Relaxed structures from a DFT study of interstitial Ni at the Frank partial of vacancy type in Si (Fd-3m)

They can include metastable forms and reference structures, such as a clean host or a free molecule. Learned potentials proposed many of the starting structures, and made any amorphous part.

The defect in the dipole's cell (NiSi616), relaxed in r2SCAN:
617
Lattice="21.269 -20.057 -2.2998 19.0102 20.057 1.6686 0 0 15.3992" pbc="T T T"
Si 34.023 -6.091 -0.574
Si 34.029 -3.701 -0.593
Si 36.249 -2.805 -0.599
Si 31.847 -7.094 -0.536
Si 29.558 -3.012 -0.479
Si 22.974 -13.391 -0.356
Si 23.013 -11.039 -0.36
Si 29.702 -10.621 -0.437
Si 25.244 -10.17 -0.385
Si 25.288 -7.81 -0.384
Si 20.75 -7.284 -0.354
Si 27.474 -6.803 -0.413
Si 20.765 -4.972 -0.352
Si 27.547 -4.423 -0.39
Si 22.976 -4.194 -0.357
Si 18.631 -1.134 -0.378
Si 18.398 -17.286 -0.334
Si 20.677 -16.53 -0.341
Si 20.714 -14.179 -0.337
Si 16.15 -13.318 -0.302
Si 16.186 -10.949 -0.295
Si 18.472 -10.334 -0.327
Si 18.506 -8.011 -0.336
Si 14.023 -6.862 -0.295
Si 14.046 -4.531 -0.33
Si 16.355 -4.161 -0.346
Si 22.904 -1.901 -0.317
Si 25.054 -1.093 -0.285
Si 11.755 -9.683 -0.198
Si 11.73 -7.299 -0.165
Si 25.044 1.17 -0.152
Si 7.348 -6.03 -0.087
Si 7.383 -3.619 -0.042
Si 9.657 -2.876 -0.046
Si 2.794 -0.379 0.049
Si 0.54 0.389 0.029
Si 7.303 0.439 0.135
Si 9.542 -0.347 0.247
Si 29.289 1.198 0.781
Si 30.742 -0.696 1.119
Si 13.199 -1.362 1.269
Si 33.048 -0.571 1.273
Si 39.664 -0.383 1.311
Si 37.407 0.384 1.292
Si 30.413 3.244 1.334
Si 30.721 -6.398 1.405
Si 30.708 -3.997 1.367
Si 32.933 -3.005 1.373
Si 15.479 -1.138 1.423
Si 32.79 3.643 1.358
Si 32.878 6.081 1.402
Si 26.351 -13.273 1.544
Si 26.381 -10.901 1.534
Si 28.565 -9.914 1.496
Si 28.602 -7.534 1.495
Si 24.129 -7.142 1.548
Si 19.675 -1.912 1.54
Si 15.456 1.126 1.521
Si 28.532 7.43 1.472
Si 28.507 9.802 1.511
Si 21.831 -17.291 1.581
Si 24.094 -16.496 1.574
Si 17.286 -14.13 1.612
Si 24.119 -14.135 1.566
Si 19.568 -13.428 1.591
Si 19.609 -11.086 1.592
Si 21.865 -10.319 1.569
Si 15.106 -10.075 1.638
Si 21.9 -7.984 1.567
Si 15.113 -7.731 1.624
Si 17.405 -7.229 1.59
Si 17.438 -4.931 1.577
Si 24.152 -4.81 1.564
Si 19.661 -4.218 1.571
Si 26.353 -3.875 1.555
Si 12.97 -3.644 1.593
Si 21.831 -1.144 1.587
Si 21.802 1.157 1.64
Si 17.566 1.946 1.591
Si 23.954 4.202 1.618
Si 26.247 4.598 1.564
Si 26.256 6.935 1.574
Si 21.779 8.049 1.637
Si 21.791 10.368 1.642
Si 24.068 11.002 1.603
Si 24.083 13.361 1.621
Si 12.833 -10.617 1.708
Si 26.24 -1.559 1.664
Si 23.962 1.924 1.731
Si 17.364 4.222 1.671
Si 12.772 4.406 1.739
Si 19.561 5.006 1.652
Si 19.544 7.313 1.667
Si 14.985 7.792 1.715
Si 15.015 10.15 1.722
Si 17.24 11.035 1.688
Si 17.267 13.388 1.693
Si 19.52 14.187 1.666
Si 19.545 16.537 1.678
Si 21.818 17.296 1.665
Si 8.405 -6.965 1.822
Si 10.654 -6.349 1.786
Si 10.663 -3.933 1.836
Si 12.795 6.781 1.758
Si 10.557 10.565 1.777
Si 3.962 -3.542 1.913
Si 6.234 -2.792 1.9
Si 3.973 2.799 1.949
Si 10.687 3.135 1.936
Si 6.213 3.653 1.94
Si 6.224 6.043 1.916
Si 8.406 7.036 1.884
Si 6.18 -0.383 2.034
Si 3.938 0.408 1.985
Si 10.567 0.673 2.23
Si 27.997 -0.054 2.299
Si 12.619 -0.116 3.136
Si 29.821 -1.112 3.234
Si 36.309 -0.413 3.227
Si 34.072 0.365 3.215
Si 31.861 -7.109 3.334
Si 34.039 -6.109 3.301
Si 34.065 -3.726 3.3
Si 36.275 -2.81 3.258
Si 33.968 2.795 3.263
Si 36.248 3.557 3.257
Si 31.854 7.053 3.348
Si 29.703 -10.624 3.418
Si 27.457 -6.88 3.441
Si 29.617 -3.461 3.392
Si 16.492 -1.895 3.362
Si 14.242 1.58 3.439
Si 29.569 4.127 3.37
Si 29.592 6.507 3.4
Si 18.399 -17.284 3.513
Si 20.676 -16.53 3.507
Si 20.713 -14.181 3.512
Si 22.971 -13.398 3.494
Si 16.164 -13.32 3.547
Si 23.006 -11.049 3.49
Si 18.471 -10.338 3.522
Si 25.235 -10.193 3.466
Si 18.498 -8.018 3.513
Si 25.269 -7.842 3.469
Si 20.74 -7.295 3.494
Si 20.745 -4.986 3.495
Si 14.045 -4.533 3.518
Si 27.479 -4.53 3.476
Si 16.355 -4.162 3.5
Si 22.949 -4.212 3.488
Si 22.829 -1.926 3.521
Si 18.641 -1.136 3.453
Si 18.598 1.164 3.505
Si 27.296 3.706 3.516
Si 22.872 4.969 3.548
Si 25.166 7.796 3.509
Si 25.161 10.141 3.515
Si 27.431 10.711 3.456
Si 16.187 -10.954 3.554
Si 14.021 -6.866 3.554
Si 24.952 -1.107 3.552
Si 20.747 1.935 3.55
Si 13.976 3.86 3.638
Si 20.66 4.242 3.567
Si 16.165 4.811 3.606
Si 16.155 7.137 3.63
Si 22.883 7.269 3.554
Si 18.378 7.993 3.597
Si 18.393 10.325 3.606
Si 20.643 11.104 3.573
Si 20.669 13.443 3.584
Si 16.12 14.124 3.623
Si 22.944 14.154 3.555
Si 16.137 16.489 3.621
Si 18.391 17.296 3.606
Si 11.752 -9.692 3.651
Si 11.729 -7.305 3.684
Si 24.922 1.157 3.693
Si 11.658 7.471 3.697
Si 11.694 9.857 3.699
Si 13.872 10.862 3.656
Si 13.898 13.237 3.653
Si 7.345 -6.029 3.763
Si 7.381 -3.617 3.808
Si 9.656 -2.875 3.803
Si 9.549 6.307 3.808
Si 2.793 -0.377 3.897
Si 0.541 0.39 3.877
Si 27.203 1.405 3.905
Si 7.352 2.872 3.869
Si 9.539 3.88 3.855
Si 7.3 0.44 3.986
Si 9.542 -0.346 4.098
Si 30.798 0.275 4.968
Si 13.206 -1.362 5.116
Si 33.006 -0.484 5.127
Si 32.919 -2.931 5.208
Si 39.685 -0.383 5.172
Si 37.441 0.388 5.16
Si 30.594 2.901 5.171
Si 32.86 3.648 5.211
Si 30.746 -6.436 5.297
Si 30.782 -4.047 5.301
Si 15.487 -1.137 5.266
Si 32.898 6.079 5.251
Si 28.527 7.419 5.34
Si 21.827 -17.291 5.434
Si 24.091 -16.496 5.426
Si 24.117 -14.136 5.418
Si 19.574 -13.426 5.443
Si 26.35 -13.275 5.397
Si 19.608 -11.086 5.443
Si 26.381 -10.903 5.387
Si 21.863 -10.322 5.419
Si 28.568 -9.921 5.356
Si 21.89 -7.989 5.418
Si 28.608 -7.541 5.359
Si 17.397 -7.237 5.44
Si 24.118 -7.15 5.398
Si 17.427 -4.939 5.427
Si 24.121 -4.82 5.413
Si 19.648 -4.225 5.421
Si 26.309 -3.881 5.402
Si 12.972 -3.644 5.441
Si 19.646 -1.919 5.39
Si 21.793 -1.149 5.439
Si 15.463 1.127 5.362
Si 17.575 1.945 5.427
Si 26.228 4.594 5.44
Si 26.248 6.93 5.428
Si 28.505 9.794 5.368
Si 24.066 10.999 5.449
Si 17.295 -14.125 5.466
Si 15.1 -10.087 5.486
Si 15.105 -7.741 5.473
Si 26.104 -1.577 5.513
Si 21.735 1.152 5.496
Si 17.364 4.221 5.517
Si 23.935 4.196 5.477
Si 19.56 5.004 5.497
Si 19.542 7.311 5.514
Si 21.777 8.047 5.484
Si 21.788 10.366 5.49
Si 17.238 11.035 5.538
Si 17.267 13.388 5.543
Si 24.081 13.36 5.469
Si 19.519 14.188 5.515
Si 19.545 16.538 5.527
Si 21.817 17.299 5.513
Si 12.825 -10.632 5.556
Si 10.654 -6.349 5.633
Si 23.877 1.921 5.582
Si 12.772 4.405 5.589
Si 12.795 6.781 5.609
Si 14.985 7.791 5.565
Si 15.014 10.149 5.575
Si 10.562 10.555 5.641
Si 8.404 -6.963 5.671
Si 10.664 -3.933 5.684
Si 6.231 -2.788 5.749
Si 8.406 7.033 5.737
Si 3.958 -3.537 5.762
Si 3.928 0.408 5.84
Si 3.97 2.798 5.801
Si 10.688 3.135 5.786
Si 6.212 3.651 5.791
Si 6.223 6.042 5.768
Si 6.174 -0.38 5.885
Si 27.71 0.132 5.872
Si 10.575 0.673 6.08
Si 29.723 -0.7 6.814
Si 12.63 -0.115 6.985
Si 34.036 -6.081 7.148
Si 34.049 -3.683 7.138
Si 29.593 -3.182 7.137
Si 36.273 -2.802 7.108
Si 36.314 -0.406 7.082
Si 34.092 0.393 7.057
Si 34.003 2.813 7.127
Si 36.271 3.565 7.118
Si 29.604 3.983 7.142
Si 31.876 -7.124 7.214
Si 16.482 -1.897 7.214
Si 29.606 6.414 7.211
Si 31.851 7.033 7.191
Si 22.974 -13.393 7.346
Si 23.011 -11.041 7.341
Si 29.707 -10.63 7.275
Si 25.242 -10.175 7.315
Si 25.28 -7.816 7.316
Si 20.731 -7.302 7.346
Si 27.472 -6.821 7.283
Si 20.729 -4.995 7.347
Si 27.508 -4.443 7.3
Si 22.928 -4.222 7.341
Si 18.629 -1.137 7.31
Si 14.257 1.581 7.287
Si 27.428 10.714 7.303
Si 18.4 -17.282 7.376
Si 20.678 -16.53 7.364
Si 20.715 -14.179 7.366
Si 16.163 -13.319 7.398
Si 16.185 -10.955 7.405
Si 18.468 -10.341 7.373
Si 18.492 -8.022 7.364
Si 14.018 -6.869 7.403
Si 14.043 -4.536 7.368
Si 16.351 -4.164 7.352
Si 22.765 -1.94 7.381
Si 24.87 -1.116 7.418
Si 18.569 1.162 7.362
Si 20.709 1.936 7.412
Si 27.3 3.697 7.361
Si 20.647 4.242 7.419
Si 22.857 4.971 7.402
Si 22.876 7.271 7.404
Si 25.158 7.8 7.356
Si 18.377 7.992 7.446
Si 25.158 10.144 7.362
Si 20.641 11.104 7.422
Si 20.666 13.444 7.435
Si 22.94 14.16 7.4
Si 11.751 -9.695 7.497
Si 11.727 -7.307 7.532
Si 24.836 1.151 7.539
Si 13.977 3.859 7.487
Si 16.165 4.809 7.455
Si 16.155 7.136 7.481
Si 18.391 10.325 7.457
Si 13.878 10.854 7.516
Si 13.909 13.226 7.521
Si 16.126 14.122 7.479
Si 16.149 16.487 7.481
Si 18.4 17.296 7.461
Si 7.344 -6.02 7.607
Si 11.661 7.466 7.553
Si 11.699 9.849 7.561
Si 7.382 -3.611 7.655
Si 9.658 -2.873 7.652
Si 0.531 0.39 7.747
Si 27.106 1.407 7.695
Si 7.352 2.871 7.719
Si 9.54 3.878 7.706
Si 9.55 6.304 7.661
Si 2.787 -0.378 7.759
Si 7.302 0.439 7.834
Si 9.544 -0.345 7.945
Si 30.716 0.37 8.768
Si 32.935 -0.434 8.936
Si 32.895 -2.877 9.044
Si 13.209 -1.36 8.968
Si 39.652 -0.382 9.042
Si 37.389 0.388 9.042
Si 30.59 2.924 9.038
Si 30.713 -6.34 9.108
Si 30.721 -3.901 9.083
Si 15.491 -1.137 9.125
Si 32.858 3.66 9.062
Si 32.899 6.083 9.103
Si 26.352 -13.268 9.246
Si 26.384 -10.893 9.235
Si 28.568 -9.901 9.199
Si 28.61 -7.513 9.195
Si 24.118 -7.146 9.245
Si 26.314 -3.866 9.238
Si 15.464 1.127 9.222
Si 28.534 7.39 9.152
Si 28.508 9.777 9.199
Si 21.829 -17.29 9.288
Si 24.093 -16.494 9.278
Si 17.287 -14.129 9.319
Si 24.12 -14.132 9.268
Si 19.568 -13.428 9.294
Si 19.606 -11.088 9.293
Si 21.862 -10.322 9.269
Si 15.101 -10.082 9.337
Si 21.891 -7.988 9.266
Si 15.106 -7.738 9.324
Si 17.397 -7.236 9.292
Si 17.426 -4.939 9.28
Si 24.126 -4.817 9.255
Si 19.646 -4.225 9.276
Si 12.973 -3.642 9.291
Si 19.63 -1.92 9.253
Si 26.073 -1.571 9.344
Si 21.772 -1.149 9.308
Si 17.576 1.943 9.295
Si 23.933 4.198 9.323
Si 26.229 4.605 9.274
Si 19.552 5.005 9.349
Si 26.247 6.939 9.269
Si 21.772 8.049 9.334
Si 21.787 10.369 9.339
Si 24.06 11.016 9.288
Si 24.079 13.371 9.313
Si 12.826 -10.623 9.406
Si 21.703 1.152 9.355
Si 23.837 1.925 9.441
Si 17.359 4.219 9.369
Si 12.774 4.403 9.441
Si 19.539 7.312 9.364
Si 14.987 7.788 9.42
Si 15.017 10.146 9.434
Si 17.24 11.035 9.393
Si 17.268 13.389 9.401
Si 19.52 14.188 9.37
Si 19.545 16.539 9.385
Si 21.818 17.297 9.368
Si 8.405 -6.955 9.51
Si 10.656 -6.345 9.481
Si 10.666 -3.93 9.533
Si 12.797 6.779 9.465
Si 10.569 10.543 9.507
Si 3.963 -3.541 9.615
Si 6.235 -2.79 9.601
Si 27.683 0.137 9.626
Si 10.688 3.135 9.637
Si 6.212 3.651 9.642
Si 6.224 6.041 9.62
Si 8.408 7.029 9.591
Si 6.181 -0.382 9.735
Si 3.938 0.408 9.69
Si 3.97 2.798 9.652
Si 10.571 0.673 9.93
Si 29.689 -0.63 10.629
Si 12.624 -0.117 10.835
Si 31.836 -7.056 11.043
Si 34.013 -6.055 10.994
Si 34.008 -3.654 10.987
Si 29.585 -3.121 10.996
Si 36.241 -2.795 10.963
Si 36.201 -0.399 10.959
Si 33.916 0.39 10.956
Si 33.972 2.816 10.988
Si 36.253 3.559 10.973
Si 29.59 4.037 10.986
Si 31.849 7.044 11.04
Si 29.703 -10.612 11.119
Si 27.478 -6.809 11.126
Si 27.519 -4.429 11.135
Si 16.49 -1.892 11.075
Si 14.249 1.578 11.141
Si 29.597 6.451 11.054
Si 27.427 10.726 11.131
Si 18.39 -17.283 11.226
Si 20.672 -16.529 11.214
Si 20.713 -14.178 11.216
Si 22.973 -13.39 11.195
Si 16.159 -13.314 11.249
Si 23.012 -11.038 11.19
Si 18.47 -10.338 11.223
Si 25.244 -10.169 11.163
Si 18.496 -8.018 11.214
Si 25.286 -7.809 11.161
Si 20.736 -7.299 11.196
Si 20.741 -4.992 11.198
Si 14.047 -4.528 11.219
Si 16.356 -4.159 11.205
Si 22.944 -4.221 11.193
Si 22.775 -1.941 11.237
Si 18.638 -1.134 11.18
Si 18.584 1.165 11.231
Si 27.292 3.724 11.191
Si 22.853 4.974 11.247
Si 25.148 7.842 11.179
Si 25.153 10.174 11.198
Si 16.187 -10.949 11.255
Si 11.756 -9.678 11.346
Si 14.024 -6.86 11.254
Si 24.881 -1.115 11.274
Si 20.729 1.94 11.291
Si 13.978 3.856 11.339
Si 20.646 4.245 11.267
Si 16.166 4.806 11.309
Si 16.158 7.132 11.332
Si 22.876 7.275 11.252
Si 18.38 7.991 11.299
Si 18.395 10.324 11.308
Si 20.645 11.104 11.273
Si 20.67 13.443 11.286
Si 16.12 14.13 11.333
Si 22.945 14.155 11.254
Si 16.134 16.495 11.338
Si 18.39 17.298 11.317
Si 11.732 -7.295 11.382
Si 24.819 1.152 11.386
Si 27.085 1.423 11.449
Si 11.662 7.465 11.409
Si 11.701 9.85 11.424
Si 13.874 10.867 11.366
Si 13.898 13.246 11.372
Si 7.348 -6.029 11.459
Si 7.384 -3.618 11.506
Si 9.658 -2.875 11.502
Si 9.551 6.304 11.514
Si 2.795 -0.379 11.604
Si 0.542 0.39 11.589
Si 7.353 2.871 11.57
Si 9.541 3.878 11.558
Si 7.304 0.439 11.686
Si 9.544 -0.347 11.796
Si 30.373 0.438 12.73
Si 13.201 -1.361 12.819
Si 32.846 -2.887 12.915
Si 32.704 -0.454 12.874
Si 39.659 -0.383 12.869
Si 37.4 0.388 12.858
Si 30.541 2.991 12.887
Si 32.833 3.671 12.915
Si 28.564 -9.893 13.048
Si 28.6 -7.503 13.049
Si 30.688 -6.309 12.969
Si 30.667 -3.86 12.983
Si 15.481 -1.137 12.976
Si 26.196 4.712 13.048
Si 32.891 6.096 12.957
Si 28.523 7.465 12.976
Si 28.505 9.826 13.036
Si 21.832 -17.291 13.133
Si 24.094 -16.493 13.124
Si 24.12 -14.131 13.116
Si 19.565 -13.429 13.144
Si 26.351 -13.265 13.094
Si 19.607 -11.087 13.143
Si 26.383 -10.89 13.084
Si 21.864 -10.32 13.119
Si 21.898 -7.985 13.116
Si 17.409 -7.224 13.142
Si 24.128 -7.144 13.095
Si 17.44 -4.927 13.131
Si 24.148 -4.814 13.107
Si 19.663 -4.215 13.127
Si 26.349 -3.879 13.092
Si 12.971 -3.644 13.142
Si 19.667 -1.909 13.116
Si 26.178 -1.579 13.138
Si 15.457 1.127 13.074
Si 17.568 1.945 13.149
Si 26.236 7.02 13.088
Si 24.068 11.004 13.149
Si 17.281 -14.13 13.167
Si 15.113 -10.063 13.186
Si 15.118 -7.722 13.174
Si 21.819 -1.138 13.177
Si 21.769 1.164 13.226
Si 17.364 4.221 13.223
Si 23.932 4.206 13.167
Si 19.559 5.006 13.203
Si 19.544 7.312 13.217
Si 21.777 8.05 13.185
Si 21.79 10.369 13.19
Si 17.242 11.035 13.24
Si 17.27 13.388 13.247
Si 24.083 13.362 13.169
Si 19.522 14.187 13.218
Si 19.546 16.537 13.232
Si 21.819 17.296 13.217
Si 12.841 -10.596 13.257
Si 10.655 -6.347 13.334
Si 27.874 0.092 13.255
Si 23.922 1.93 13.337
Si 12.775 4.398 13.291
Si 12.801 6.771 13.313
Si 14.988 7.787 13.266
Si 15.02 10.146 13.276
Si 10.55 10.589 13.343
Si 8.405 -6.963 13.368
Si 10.664 -3.932 13.385
Si 8.407 7.041 13.437
Si 3.963 -3.543 13.464
Si 6.236 -2.793 13.45
Si 3.94 0.408 13.538
Si 3.974 2.799 13.5
Si 10.688 3.132 13.487
Si 6.214 3.655 13.491
Si 6.225 6.046 13.468
Si 6.182 -0.384 13.584
Si 10.569 0.672 13.78
Ni 29.593 -0.63 14.635
Si 12.619 -0.117 14.687
Si 33.978 0.377 14.73
Si 36.243 -0.407 14.759
Si 33.95 2.803 14.832
Si 36.237 3.557 14.824
Si 29.567 4.236 14.779
Si 16.484 -1.894 14.92
Si 27.277 3.897 14.931
Si 29.594 6.584 14.879
Si 31.862 7.081 14.89
Si 14.243 1.578 14.992
Si 27.315 1.592 14.963
Si 27.431 10.715 14.997
Si 18.585 1.165 15.075
Si 20.731 1.938 15.132
Si 20.658 4.245 15.122
Si 22.868 4.977 15.1
Si 22.881 7.276 15.104
Si 25.163 7.809 15.059
Si 18.38 7.992 15.149
Si 25.16 10.15 15.067
Si 20.646 11.104 15.124
Si 20.671 13.442 15.135
Si 22.946 14.153 15.105
Si 13.978 3.857 15.19
Si 16.166 4.81 15.158
Si 16.157 7.136 15.181
Si 11.659 7.47 15.245
Si 11.695 9.856 15.248
Si 18.396 10.324 15.157
Si 13.873 10.863 15.202
Si 13.898 13.238 15.199
Si 16.119 14.127 15.174
Si 16.132 16.492 15.175
Si 18.389 17.296 15.159
Si 7.353 2.871 15.418
Si 9.54 3.879 15.404
Si 9.55 6.306 15.358
